We ran ωB97M-V//r2SCAN+rVV10 on SiMe3Cl adsorbed on Si(110), with one H on each top Si atom (coverage 0.80 per nm², intact) (remark: not checked against measurements) and found that its adsorption energy, negative when adsorption is favourable is -0.37 eV.
When SiFI3 adsorbed on Si-terminated hexagonal MoSi2(10-11) is calculated with RPBE//rev-vdW-DF2 (remark: the same calculation in rev-vdW-DF2 missed its lab check), the surface binding energy of the adsorbate, E_b (negative if bound) is 0.32 eV and the formation energy (gas-phase reference states: HF, SiH₄, HI, H₂) is -2.49 eV.
When H₂Se on hydroxylated α-Al₂O₃(0001) with 15.3 bridging OH per nm² (molecular adsorption, coverage 0.73 nm⁻²) is calculated with r2SCAN+rVV10 (remark: not checked against measurements), the adsorption energy, negative when adsorption is favourable is -0.44 eV.
We ran r2SCAN+rVV10 on SiMe4 adsorbed on TiN(111), with a full layer of O in the places of the next N, and H on one O in three (molecular adsorption, coverage 1.08 nm⁻²) (remark: not checked against measurements; an idealized termination) and found that its adsorption energy, negative when adsorption is favourable is -0.53 eV.